Calculated properties

HSE06 predicts that the indium–vacancy pair in c-Si (charge 0, spin 1/2, about C2h symmetry, nucleus: Si with 4 Si at 2.35 to 2.36 Å, 3.91 Å from the atom with the most spin, mean of 4 alike) (remark: sensitive to the k-mesh; the isotropic part lacks core polarization) has an isotropic ²⁹Si hyperfine coupling a of -9.84 MHz and an axial ²⁹Si hyperfine coupling b (A∥ = a + 2b) of -2.77 MHz.